NaRh2Al (Fm-3m), (210) surface; DFT (r2SCAN); work function φ 2.0 eV
MgNi2Si2 (I4/mmm), (103) surface, no spin; DFT (r2SCAN); work function φ 4.5 eV